Relaxed structures from a DFT study of these cases:
- W on Ga's site with added H near the interface of amorphous Al2O3 on β-Ga2O3(-201)
- W on Ga's site near the interface of amorphous Al2O3 on β-Ga2O3(-201)

They can include metastable forms and reference structures, such as a clean host or a free molecule. Learned potentials proposed many of the starting structures, and made any amorphous part.

A periodic cell (Al48Ga59HO162W, charge +3, net moment 1 μB), relaxed in r2SCAN:
271
Lattice="10.5862 0 0 0.3246 10.5813 0 0 0 25.3893" pbc="T T T"
Al 0.469 9.926 0.014
Ga 5.984 8.674 0.127
Ga 3.687 6.652 0.195
Ga 9.887 2.248 0.345
Ga 7.83 0.138 0.413
Ga 1.697 4.226 0.442
O 3.381 4.856 0.819
O 5.453 6.939 0.785
O 7.609 9.075 1.048
O 0.986 2.669 1.097
O 0.409 5.514 1.067
O 8.403 6.134 1.141
O 4.772 9.94 1.1
O 9.594 0.464 1.177
O 3.886 1.9 1.234
O 6.208 4.016 1.16
O 6.66 1.426 1.264
O 2.624 7.681 1.273
O 10.496 8.484 1.294
O 1.857 10.423 1.3
O 8.815 3.374 1.401
Ga 6.462 5.874 2.003
Ga 4.348 3.754 2.068
Ga 3.223 9.266 2.138
Ga 2.09 1.588 2.216
Ga 1.047 7.17 2.205
Ga 8.703 8.009 2.165
Ga 5.08 0.777 2.397
Ga 9.389 4.937 2.443
Ga 7.276 2.888 2.467
Ga 10.852 10.102 2.607
O 4.949 5.296 3.132
O 2.779 3.195 3.157
O 9.905 6.704 3.238
O 7.135 7.34 3.155
O 3.327 0.366 3.291
O 5.516 2.505 3.323
O 7.678 4.627 3.344
O 2.067 6.035 3.432
O 4.282 8.192 3.432
O 1.504 8.822 3.382
O 0.643 1.057 3.49
O 9.281 9.425 3.46
O 6.451 10.25 3.521
O 8.324 1.765 3.604
O 10.518 3.935 3.568
Ga 3.786 6.49 3.916
Ga 1.666 4.347 4.026
Ga 5.996 8.52 3.982
Ga 7.806 0.087 4.114
Ga 10.018 2.258 4.104
Ga 3.205 0.49 5.13
Ga 9.762 6.873 5.087
Ga 5.4 2.612 5.161
Ga 7.576 4.752 5.176
Ga 1.388 8.945 5.198
O 4.888 0.945 5.745
O 9.263 5.217 5.741
O 7.075 3.082 5.768
O 0.839 7.291 5.752
O 3.048 9.425 5.803
O 2.084 1.702 5.94
O 4.249 3.809 5.912
O 1.511 4.479 5.908
O 6.421 5.941 5.935
O 3.659 6.602 5.866
O 8.617 8.036 5.928
O 5.859 8.688 5.89
O 7.695 0.248 5.969
O 9.885 2.394 5.97
O 10.823 10.147 5.989
Ga 0.514 1.152 6.922
Ga 2.71 3.221 6.916
Ga 10.303 4.137 6.948
Ga 4.878 5.34 6.883
Ga 1.908 6.197 6.87
Ga 7.069 7.469 6.909
Ga 4.117 8.322 6.912
Ga 9.227 9.587 6.918
Ga 6.261 10.454 6.941
Ga 8.125 2.015 6.973
O 3.155 4.982 7.927
O 9.341 0.777 7.967
O 6.588 1.396 8.01
O 0.949 2.917 7.964
O 8.762 3.549 8.021
O 0.378 5.651 7.997
O 5.267 7.095 7.962
O 2.487 7.733 8.033
O 7.459 9.206 7.953
O 4.729 9.844 8.013
O 1.555 0.134 8.208
O 3.739 2.193 8.238
O 5.892 4.305 8.234
O 8.061 6.421 8.228
O 10.226 8.541 8.209
Ga 1.33 9.049 8.622
Ga 3.27 0.497 8.748
Ga 9.773 6.838 8.72
Ga 5.455 2.599 8.768
Ga 7.595 4.733 8.785
H 2.148 6.896 9.397
Ga 9.211 0.942 9.796
Ga 0.807 3.072 9.796
Ga 3.226 4.937 9.751
Ga 5.262 7.199 9.791
Ga 7.365 9.381 9.784
O 2.118 6.414 10.285
O 0.309 1.402 10.39
O 2.511 3.431 10.428
O 6.881 7.72 10.435
O 9.047 9.838 10.363
O 4.769 5.566 10.465
O 1.332 9.151 10.539
O 5.908 0.006 10.586
O 8.066 2.12 10.615
O 10.233 4.243 10.623
O 9.716 6.999 10.618
O 3.145 0.557 10.652
O 5.321 2.745 10.652
O 7.515 4.898 10.678
O 4.043 8.363 10.666
Ga 1.337 0.357 11.6
Ga 6.545 1.528 11.641
Ga 8.685 3.62 11.65
Ga 10.017 8.773 11.587
Ga 4.766 10.056 11.647
Ga 3.584 2.385 11.668
Ga 5.77 4.504 11.728
Ga 10.712 5.715 11.721
Ga 7.879 6.638 11.697
W 2.47 7.94 11.7
O 0.866 7.411 12.453
O 2.018 1.814 12.637
O 4.176 3.935 12.649
O 10.721 10.254 12.57
O 4.754 1.133 12.715
O 6.973 3.281 12.729
O 1.359 4.713 12.745
O 6.35 6.072 12.722
O 8.564 8.168 12.655
O 7.577 0.429 12.817
O 9.768 2.575 12.846
O 9.124 5.433 12.78
O 5.714 8.912 12.826
O 2.812 9.548 12.766
O 3.535 6.817 12.942
Ga 9.27 0.884 13.374
Ga 0.872 3.038 13.367
Ga 3.021 5.104 13.45
Ga 7.411 9.355 13.446
Ga 5.234 7.284 13.533
Al 4.672 1.165 14.538
Al 6.901 3.365 14.541
Al 9.121 5.536 14.606
Al 2.736 9.684 14.602
O 6.301 1.742 14.943
O 4.431 10.114 14.946
O 8.557 3.891 15.042
O 1.263 0.319 15.116
O 0.199 5.878 15.149
O 9.093 1.004 15.198
O 0.878 3.089 15.231
O 5.673 4.517 15.19
O 2.898 4.996 15.232
O 3.546 2.289 15.335
O 7.979 6.687 15.324
O 7.262 9.497 15.275
O 5.322 7.378 15.359
O 2.22 8.248 15.424
O 9.969 8.739 15.623
Al 0.649 7.504 15.681
Al 6.412 6.051 15.93
Al 1.879 1.731 16.011
Al 4.093 3.865 16.087
Al 7.246 0.714 16.156
Al 1.279 4.712 16.229
Al 5.508 9.087 16.23
Al 9.527 2.744 16.25
Al 10.469 10.412 16.271
Al 8.359 8.349 16.483
O 5.612 0.219 17.018
O 7.88 2.326 17.004
O 0.083 1.488 17.1
O 10.385 4.131 17.193
O 1.221 7.002 17.319
O 8.671 10.285 17.283
O 2.594 4.131 17.391
O 6.84 5.247 17.421
O 6.706 8.15 17.381
O 3.992 9.163 17.373
Al 2.368 8.442 17.496
O 1.049 9.664 17.513
O 2.598 1.145 17.575
O 5.044 3.491 17.657
O 9.164 7.166 17.732
Al 4.102 0.261 17.952
Al 6.912 3.395 18.111
Al 1.044 0.629 18.352
Al 8.102 5.901 18.412
Al 3.754 4.108 18.712
Al 10.684 7.354 18.716
Al 7.783 0.53 18.892
Al 10.171 4.08 18.937
O 8.413 4.229 18.994
O 6.613 1.903 19.17
Al 6.632 8.279 19.165
O 2.27 8.026 19.399
O 4.144 5.562 19.63
O 10.669 5.727 19.566
O 4.38 0.472 19.695
O 0.477 2.851 19.827
O 7.449 6.794 19.766
O 4.961 8.349 19.756
O 7.568 9.623 19.751
O 9.173 0.696 19.894
O 10.335 8.586 19.919
O 1.19 0.215 19.986
O 3.471 2.941 19.999
Al 3.653 7.189 20.114
Al 5.212 2.08 20.308
Al 1.935 3.06 20.834
Al 1.251 9.157 20.839
Al 4.425 9.727 20.81
Al 9.068 9.598 20.913
Al 10.529 1.279 20.951
O 5.815 3.725 20.955
Al 5.017 5.29 21.341
Al 0.317 5.802 21.325
Al 7.972 6.48 21.44
O 1.649 4.644 21.673
O 2.914 9.404 21.748
O 9.236 5.226 21.844
O 4.08 6.851 21.792
O 0.96 7.324 21.931
O 8.665 8.017 21.927
O 10.605 10.225 21.925
O 5.415 1.48 21.99
O 1.558 1.826 21.972
O 6.391 6.223 22.105
O 5.533 9.325 22.114
O 9.493 2.203 22.242
O 8.152 10.544 22.323
Al 6.169 0.07 22.764
Al 5.613 3.139 22.777
O 4.28 4.389 22.753
Al 5.483 7.637 22.84
Al 8.894 3.725 22.913
Al 9.255 0.649 23.24
Al 2.645 4.742 23.174
O 7.197 3.705 23.496
Al 3.117 9.402 23.551
Al 1.745 1.709 23.694
Al 1.005 7.372 23.685
Al 8.637 8.282 23.683
O 6.929 7.959 23.994
O 3.069 0.521 24.091
O 2.068 3.394 24.161
O 2.197 6.129 24.195
O 9.896 7.032 24.202
O 4.268 8.141 24.187
O 1.533 8.949 24.238
O 0.241 1.018 24.362
O 5.278 2.419 24.417
O 9.771 4.137 24.411
O 9.416 9.72 24.407
O 6.22 10.496 24.518
O 8.266 1.665 24.672
Al 4.498 0.969 25.138
Al 6.83 2.88 25.148
Al 9.606 5.661 25.276

A periodic cell (Al48Ga59HO162W, charge +2, net moment 2 μB), relaxed in r2SCAN:
271
Lattice="10.5862 0 0 0.3246 10.5813 0 0 0 25.3893" pbc="T T T"
Al 0.461 9.949 0.018
Ga 5.974 8.692 0.123
Ga 3.682 6.671 0.204
Ga 9.883 2.272 0.337
Ga 7.828 0.155 0.411
Ga 1.692 4.249 0.431
O 3.376 4.873 0.833
O 5.447 6.959 0.797
O 0.983 2.694 1.1
O 0.396 5.528 1.079
O 7.599 9.095 1.053
O 4.765 9.963 1.107
O 9.591 0.483 1.182
O 3.882 1.926 1.239
O 6.214 4.032 1.162
O 8.389 6.146 1.163
O 6.656 1.442 1.272
O 2.618 7.697 1.288
O 10.487 8.503 1.309
O 1.85 10.444 1.313
O 8.828 3.393 1.424
Ga 6.463 5.895 2.01
Ga 4.344 3.773 2.078
Ga 3.216 9.289 2.146
Ga 2.082 1.615 2.222
Ga 1.04 7.192 2.222
Ga 8.694 8.034 2.174
Ga 5.076 0.802 2.401
Ga 7.278 2.909 2.47
Ga 9.393 4.955 2.464
Ga 10.844 10.127 2.615
O 4.949 5.317 3.135
O 2.773 3.217 3.182
O 7.13 7.366 3.166
O 3.321 0.398 3.295
O 5.514 2.535 3.33
O 9.899 6.726 3.256
O 7.683 4.647 3.365
O 2.063 6.055 3.447
O 4.278 8.213 3.432
O 1.493 8.845 3.395
O 0.636 1.083 3.5
O 9.272 9.451 3.469
O 6.446 10.277 3.527
O 8.321 1.789 3.619
O 10.517 3.957 3.6
Ga 3.785 6.511 3.923
Ga 5.989 8.548 3.99
Ga 7.798 0.113 4.129
Ga 10.014 2.279 4.131
Ga 1.663 4.372 4.058
Ga 3.195 0.541 5.135
Ga 9.758 6.91 5.106
Ga 5.393 2.656 5.171
Ga 7.587 4.782 5.198
Ga 1.382 8.983 5.214
O 4.883 0.986 5.744
O 7.07 3.115 5.783
O 9.273 5.255 5.781
O 0.836 7.325 5.767
O 3.05 9.468 5.782
O 4.236 3.85 5.925
O 1.494 4.527 5.948
O 6.424 5.971 5.94
O 3.664 6.625 5.863
O 8.609 8.07 5.948
O 5.852 8.724 5.894
O 7.685 0.279 5.983
O 2.069 1.74 5.963
O 9.879 2.423 5.995
O 10.808 10.184 5.996
Ga 2.699 3.261 6.941
Ga 4.875 5.383 6.895
Ga 1.924 6.261 6.903
Ga 7.05 7.509 6.922
Ga 4.104 8.369 6.918
Ga 9.218 9.624 6.942
Ga 0.502 1.174 6.956
Ga 8.12 2.05 6.993
Ga 10.31 4.177 6.992
Ga 6.252 10.495 6.953
O 9.323 0.806 7.989
O 6.576 1.438 8.016
O 0.931 2.952 7.999
O 8.755 3.593 8.034
O 3.138 5.021 7.954
O 5.27 7.128 7.96
O 2.526 7.79 7.988
O 7.447 9.24 7.975
O 4.721 9.892 8.005
O 0.398 5.733 8.089
O 1.54 0.135 8.226
O 3.734 2.225 8.229
O 5.876 4.342 8.247
O 8.041 6.446 8.231
O 10.226 8.577 8.219
Ga 1.351 9.029 8.65
Ga 3.256 0.532 8.755
Ga 5.44 2.634 8.784
Ga 7.579 4.762 8.805
Ga 9.716 6.904 8.753
H 1.351 6.344 9.631
Ga 9.181 0.941 9.827
Ga 0.772 3.068 9.845
Ga 3.173 4.95 9.777
Ga 5.223 7.236 9.795
Ga 7.329 9.398 9.818
O 0.288 1.383 10.402
O 2.493 3.416 10.426
O 6.868 7.716 10.429
O 9.02 9.837 10.39
O 4.69 5.617 10.488
O 1.835 6.199 10.474
O 5.865 0.021 10.607
O 3.12 0.617 10.634
O 8.026 2.131 10.617
O 1.264 9.095 10.569
O 5.298 2.785 10.66
O 10.2 4.248 10.652
O 7.479 4.915 10.686
O 9.722 7.013 10.656
O 4.048 8.425 10.65
Ga 1.339 0.353 11.616
Ga 10.008 8.771 11.626
Ga 6.504 1.541 11.657
Ga 3.551 2.393 11.682
Ga 8.65 3.635 11.664
Ga 5.728 4.517 11.738
Ga 7.856 6.643 11.721
W 2.464 7.903 11.656
Ga 4.698 10.055 11.67
Ga 10.723 5.721 11.781
O 10.717 10.264 12.594
O 4.745 1.172 12.727
O 1.99 1.821 12.651
O 6.942 3.298 12.75
O 4.142 3.945 12.665
O 6.314 6.074 12.717
O 8.527 8.174 12.665
O 2.896 9.633 12.678
O 7.542 0.436 12.819
O 9.725 2.569 12.823
O 1.327 4.685 12.811
O 9.09 5.431 12.799
O 0.724 7.49 12.762
O 5.691 8.9 12.828
O 3.483 6.801 12.951
Ga 9.236 0.889 13.366
Ga 0.818 3.012 13.409
Ga 7.372 9.36 13.444
Ga 2.986 5.087 13.503
Ga 5.191 7.276 13.525
Al 2.791 9.764 14.478
Al 4.672 1.221 14.553
Al 6.89 3.393 14.568
Al 9.12 5.512 14.641
Al 0.563 7.649 14.644
O 4.456 10.157 14.928
O 6.303 1.765 14.989
O 1.288 0.288 15.124
O 8.552 3.883 15.071
O 0.188 5.974 15.092
O 9.086 0.985 15.186
O 0.746 2.96 15.227
O 5.666 4.551 15.218
O 2.169 8.251 15.157
O 2.888 5.066 15.288
O 7.991 6.698 15.32
O 5.313 7.381 15.346
O 7.255 9.499 15.267
O 3.524 2.33 15.354
O 9.978 8.768 15.392
Al 1.847 1.742 16.029
Al 6.428 6.089 15.971
Al 7.297 0.696 16.138
Al 4.07 3.901 16.133
Al 9.635 2.755 16.234
Al 5.555 9.071 16.196
Al 10.484 10.37 16.195
Al 1.354 5.154 16.472
Al 8.453 8.309 16.457
O 5.629 0.153 17.05
O 7.962 2.281 17.047
Al 2.336 8.324 17.001
O 0.108 1.402 17.119
O 10.468 4.193 17.194
O 8.719 10.211 17.24
O 1.481 6.795 17.324
O 6.737 8.085 17.348
O 3.944 9.073 17.256
O 2.647 4.173 17.439
O 6.942 5.246 17.414
O 1.038 9.492 17.437
O 2.6 1.054 17.549
O 5.093 3.519 17.674
O 9.305 7.191 17.704
Al 4.087 0.163 17.936
Al 6.977 3.403 18.115
Al 1.07 0.454 18.301
Al 8.223 5.933 18.391
Al 3.809 4.115 18.743
Al 0.321 7.41 18.706
Al 7.791 0.526 18.852
Al 10.219 4.093 18.936
O 8.467 4.238 19
Al 6.621 8.26 19.135
O 6.626 1.903 19.167
O 10.698 5.74 19.559
O 2.102 7.905 19.591
O 4.371 0.445 19.675
O 4.172 5.567 19.66
O 7.483 6.799 19.734
O 4.915 8.343 19.713
O 7.545 9.622 19.716
O 9.157 0.683 19.89
O 0.478 2.857 19.851
O 10.299 8.582 19.923
O 1.175 0.164 19.962
O 3.489 2.932 20.007
Al 3.601 7.178 20.122
Al 5.217 2.064 20.289
Al 1.943 3.061 20.829
Al 4.411 9.713 20.805
Al 10.536 1.267 20.915
Al 1.231 9.099 20.854
Al 9.06 9.594 20.882
O 5.817 3.721 20.96
Al 5.031 5.3 21.341
Al 0.327 5.816 21.313
Al 7.987 6.491 21.412
O 1.664 4.654 21.67
O 9.245 5.236 21.845
O 4.084 6.861 21.805
O 2.911 9.415 21.767
O 8.648 8.03 21.932
O 10.601 10.233 21.927
O 5.401 1.476 21.983
O 1.571 1.815 21.959
O 0.914 7.325 21.993
O 6.406 6.239 22.085
O 5.541 9.316 22.093
O 9.499 2.208 22.238
O 8.145 10.548 22.32
Al 6.161 0.068 22.752
Al 5.611 3.139 22.762
O 4.291 4.406 22.763
Al 5.482 7.64 22.833
Al 8.895 3.733 22.9
Al 9.259 0.649 23.216
Al 2.652 4.758 23.169
O 7.195 3.71 23.49
Al 3.102 9.408 23.558
Al 1.74 1.718 23.682
Al 0.981 7.373 23.729
Al 8.626 8.294 23.68
O 6.918 7.965 24.001
O 3.057 0.529 24.103
O 2.066 3.405 24.155
O 2.188 6.128 24.22
O 9.868 7.044 24.239
O 4.265 8.154 24.196
O 1.525 8.953 24.265
O 0.237 1.033 24.365
O 5.271 2.428 24.412
O 9.757 4.141 24.42
O 9.407 9.734 24.411
O 6.205 10.505 24.511
O 8.259 1.683 24.681
Al 4.488 0.982 25.138
Al 6.821 2.892 25.139
Al 9.582 5.663 25.292

A periodic cell (Al48Ga59HO162W, charge +2, net moment 2 μB), relaxed in r2SCAN:
271
Lattice="10.5862 0 0 0.3246 10.5813 0 0 0 25.3893" pbc="T T T"
Al 0.482 9.93 0.016
Ga 5.997 8.683 0.127
Ga 3.701 6.661 0.208
Ga 9.896 2.253 0.343
Ga 7.84 0.148 0.414
Ga 1.708 4.233 0.44
O 3.394 4.862 0.812
O 5.47 6.944 0.779
O 7.624 9.082 1.04
O 0.999 2.672 1.081
O 0.423 5.521 1.06
O 8.418 6.143 1.14
O 4.784 9.958 1.096
O 9.607 0.469 1.168
O 3.896 1.915 1.235
O 6.217 4.027 1.159
O 6.671 1.44 1.259
O 2.631 7.695 1.27
O 10.507 8.492 1.292
O 1.867 10.431 1.3
O 8.819 3.385 1.389
Ga 6.471 5.883 2.013
Ga 4.356 3.765 2.076
Ga 3.231 9.278 2.149
Ga 2.096 1.602 2.221
Ga 1.058 7.185 2.221
Ga 8.712 8.02 2.172
Ga 5.085 0.795 2.411
Ga 7.284 2.9 2.475
Ga 9.397 4.949 2.45
Ga 10.859 10.114 2.613
O 4.954 5.31 3.128
O 2.779 3.213 3.158
O 9.912 6.717 3.244
O 7.141 7.356 3.15
O 3.331 0.384 3.289
O 5.52 2.526 3.327
O 7.685 4.642 3.343
O 2.081 6.041 3.425
O 4.298 8.195 3.415
O 1.506 8.833 3.39
O 0.647 1.074 3.484
O 9.283 9.443 3.452
O 6.466 10.259 3.509
O 8.338 1.771 3.595
O 10.529 3.937 3.559
Ga 3.796 6.5 3.937
Ga 1.67 4.363 4.05
Ga 6.003 8.534 3.994
Ga 7.812 0.1 4.133
Ga 10.025 2.268 4.126
Ga 3.2 0.523 5.137
Ga 9.764 6.892 5.105
Ga 5.389 2.65 5.175
Ga 7.575 4.776 5.184
Ga 1.389 8.961 5.218
O 4.893 0.97 5.722
O 9.271 5.225 5.73
O 0.849 7.297 5.749
O 7.077 3.098 5.753
O 3.063 9.445 5.764
O 4.236 3.841 5.933
O 1.501 4.498 5.924
O 6.422 5.964 5.934
O 3.671 6.612 5.858
O 8.617 8.059 5.937
O 5.866 8.713 5.888
O 7.693 0.266 5.98
O 2.072 1.72 5.953
O 9.88 2.401 5.98
O 10.808 10.166 5.983
Ga 2.69 3.251 6.944
Ga 4.868 5.382 6.909
Ga 1.91 6.237 6.927
Ga 7.063 7.493 6.93
Ga 4.111 8.353 6.917
Ga 6.259 10.485 6.947
Ga 0.507 1.15 6.953
Ga 8.114 2.034 6.984
Ga 10.3 4.154 6.962
Ga 9.232 9.598 6.955
O 9.321 0.785 7.984
O 6.561 1.442 8.001
O 0.926 2.914 7.976
O 8.747 3.572 8.011
O 3.117 5.023 7.962
O 0.37 5.663 8.017
O 5.285 7.124 7.957
O 2.542 7.772 7.975
O 7.46 9.234 7.971
O 4.726 9.888 7.985
O 1.539 0.101 8.219
O 3.719 2.208 8.221
O 5.882 4.338 8.226
O 8.078 6.437 8.218
O 10.252 8.542 8.224
Ga 3.25 0.513 8.742
Ga 1.375 8.99 8.68
Ga 5.417 2.645 8.765
Ga 7.584 4.761 8.775
Ga 9.777 6.853 8.762
Ga 9.175 0.932 9.821
Ga 0.77 3.061 9.815
Ga 3.011 5.108 9.798
Ga 5.197 7.255 9.801
Ga 7.333 9.384 9.814
O 0.281 1.383 10.397
O 2.463 3.479 10.418
O 6.863 7.71 10.425
O 9.016 9.835 10.404
O 4.641 5.627 10.463
O 5.866 0.018 10.595
O 3.098 0.635 10.624
O 8.018 2.124 10.609
O 5.279 2.785 10.643
O 10.19 4.233 10.625
O 4.058 8.467 10.612
O 1.243 9.096 10.59
O 7.462 4.903 10.656
O 1.83 6.286 10.689
O 9.674 7 10.65
Ga 1.328 0.349 11.602
Ga 6.483 1.544 11.635
Ga 3.527 2.411 11.639
Ga 8.638 3.642 11.638
Ga 10.014 8.762 11.633
Ga 4.679 10.03 11.615
Ga 5.7 4.526 11.673
Ga 10.759 5.721 11.7
Ga 7.881 6.637 11.679
W 2.415 7.855 11.669
O 1.982 1.817 12.648
O 10.714 10.28 12.607
O 4.719 1.175 12.707
O 6.913 3.302 12.722
O 4.129 3.953 12.657
O 6.335 6.055 12.693
O 8.512 8.177 12.674
O 2.887 9.613 12.682
O 7.52 0.459 12.828
O 9.694 2.58 12.822
O 9.095 5.417 12.772
O 0.619 7.51 12.791
O 5.673 8.929 12.841
O 1.286 4.693 12.858
O 3.484 6.84 13.032
Ga 9.22 0.898 13.352
Ga 0.796 3.008 13.38
Ga 7.359 9.376 13.415
Ga 2.966 5.086 13.475
Ga 5.235 7.272 13.468
Al 4.644 1.242 14.516
Al 6.849 3.398 14.523
Al 2.791 9.777 14.463
Al 9.084 5.499 14.597
Al 0.455 7.637 14.606
O 6.272 1.777 14.985
H 2.798 7.418 14.974
O 4.43 10.178 14.955
O 8.506 3.885 15.07
O 10.721 5.983 15.133
O 2.175 8.164 15.07
O 1.263 0.225 15.156
O 9.071 0.981 15.182
O 0.711 2.925 15.203
O 5.616 4.551 15.194
O 3.485 2.349 15.334
O 2.852 5.138 15.285
O 7.945 6.691 15.29
O 5.262 7.395 15.325
O 7.241 9.496 15.257
O 9.969 8.768 15.426
Al 6.376 6.083 15.93
Al 1.819 1.726 16.001
Al 7.283 0.7 16.115
Al 4.031 3.921 16.118
Al 9.614 2.752 16.197
Al 5.523 9.088 16.2
Al 10.472 10.37 16.222
Al 8.382 8.319 16.399
Al 1.322 5.201 16.493
O 5.625 0.169 17.045
O 7.949 2.263 17.044
O 0.08 1.427 17.111
O 10.464 4.197 17.187
O 8.708 10.21 17.23
O 6.708 8.101 17.337
O 3.938 9.109 17.32
O 2.651 4.258 17.449
O 6.845 5.237 17.393
O 1.404 6.858 17.389
O 1.037 9.557 17.494
O 2.584 1.109 17.551
O 5.061 3.476 17.658
O 9.18 7.15 17.661
Al 2.353 8.372 17.671
Al 4.088 0.229 17.93
Al 6.936 3.369 18.083
Al 1.039 0.549 18.324
Al 8.115 5.892 18.369
Al 10.666 7.332 18.636
Al 3.818 4.13 18.743
Al 7.819 0.54 18.829
Al 10.186 4.077 18.92
O 8.429 4.223 18.96
Al 6.665 8.28 19.123
O 6.631 1.894 19.168
O 2.336 8.057 19.489
O 10.657 5.734 19.552
O 4.375 0.467 19.675
O 4.219 5.576 19.665
O 7.489 6.798 19.732
O 5.001 8.359 19.746
O 7.603 9.625 19.702
O 0.484 2.861 19.833
O 9.202 0.685 19.855
O 10.367 8.555 19.882
O 1.209 0.191 19.969
O 3.498 2.95 20.009
Al 3.721 7.192 20.156
Al 5.231 2.07 20.298
Al 1.95 3.067 20.824
Al 1.271 9.132 20.846
Al 4.448 9.737 20.811
Al 10.55 1.277 20.927
Al 9.09 9.6 20.874
O 5.843 3.712 20.966
Al 0.336 5.816 21.306
Al 5.065 5.283 21.362
Al 8.006 6.487 21.409
O 1.675 4.661 21.658
O 9.26 5.229 21.832
O 4.121 6.852 21.828
O 2.943 9.416 21.763
O 0.978 7.336 21.929
O 8.689 8.025 21.907
O 10.62 10.218 21.9
O 5.418 1.467 21.983
O 1.576 1.826 21.959
O 6.434 6.233 22.093
O 5.568 9.322 22.101
O 9.508 2.201 22.226
O 8.172 10.548 22.301
Al 6.193 0.068 22.759
Al 5.63 3.124 22.778
O 4.305 4.388 22.759
Al 5.519 7.645 22.848
Al 8.91 3.726 22.904
Al 9.273 0.647 23.227
Al 2.667 4.751 23.168
O 7.214 3.703 23.492
Al 3.137 9.413 23.562
Al 1.76 1.717 23.686
Al 1.024 7.378 23.686
Al 8.661 8.285 23.667
O 6.956 7.963 23.992
O 3.085 0.534 24.095
O 2.077 3.405 24.149
O 2.221 6.14 24.186
O 9.914 7.033 24.193
O 4.298 8.162 24.193
O 1.55 8.955 24.238
O 0.255 1.02 24.348
O 5.298 2.415 24.416
O 9.783 4.144 24.401
O 9.436 9.722 24.392
O 6.238 10.498 24.512
O 8.28 1.665 24.664
Al 4.515 0.97 25.15
Al 6.847 2.886 25.156
Al 9.618 5.665 25.276
